First-principles data

1. TiMoSe₃Te (space group P3m1): revTPSS (remark: doubtful: it includes the strain energy of another functional's geometry) ΔEf -0.77 eV per atom
2. Rb₂Na₂SeTe (space group P4mm): PET-MAD-S 1.6 (machine-learned potential) ΔEf -1.27 eV per atom
3. In₂Ge₂O₇ (indium digermanate) (space group P2₁/c): HSE06 ΔEf -1.68 eV per atom
4. CsY₂TlSe₄ (space group P6̄m2): rVV10+SOC ΔEf -1.58 eV per atom
5. Zr₆Cr₃Ir₂Pt (space group Cmmm): PET-OMat-S (machine-learned potential) ΔEf -0.41 eV per atom
6. In₄GaAs₄Sb (space group I4̄m2): HSE06 ΔEf -0.32 eV per atom
7. Ba2MgAu (space group Amm2): r2SCAN ΔEf -0.39 eV per atom
8. Hg₇S₂Se₃Te₂ (space group R3m): AM05 (remark: doubtful: it includes the strain energy of another functional's geometry) ΔEf -0.25 eV per atom
9. AuAsO4 (space group I-4): PBEsol ΔEf -0.70 eV per atom
10. CaPb₂TeO₆ (space group C2/m): LDA (remark: doubtful: it includes the strain energy of another functional's geometry) ΔEf -1.81 eV per atom
11. Na2LiSb (space group P63/mmc): PET-MAD-S 1.6+D3(BJ) (machine-learned potential) ΔEf -0.66 eV per atom
12. Ta2VIr3Rh3Zn3 (space group Imm2): PBEsol ΔEf -0.52 eV per atom
13. CaPdTe (space group I4₁md): LDA (remark: doubtful: it includes the strain energy of another functional's geometry) ΔEf -1.02 eV per atom
14. infinite-layer SrCuO2 (space group P4/mmm): r2SCAN ΔEf -1.95 eV per atom
15. Y₃LuB₄ (space group Cm): r2SCAN ΔEf -0.47 eV per atom
16. Sn2SiGe3 (space group Cm): HSE06 (remark: doubtful: it includes the strain energy of another functional's geometry) ΔEf 0.06 eV per atom
17. SnZn₃SSe₃ (space group P3m1): PBEsol ΔEf -0.54 eV per atom
18. BaZrSe₃ (barium zirconium selenide) (space group Cmmm): HSE06 ΔEf -1.80 eV per atom
19. Cs₂PdBr₃Cl (space group Amm2): PBEsol ΔEf -1.37 eV per atom
20. AuCu4In (space group F-43m): HSE06 ΔEf -0.05 eV per atom
21. RbKCa₂As₂ (space group P4mm): LDA (remark: doubtful: it includes the strain energy of another functional's geometry) ΔEf -0.88 eV per atom
22. In4PAsSb2 (space group P-4m2): HSE06 ΔEf -0.25 eV per atom
23. InB₅P₃Sb₃ (space group P3m1): LDA ΔEf 0.09 eV per atom
24. ZrSi₂C₃ (space group Imm2): LDA (remark: doubtful: it includes the strain energy of another functional's geometry) ΔEf -0.04 eV per atom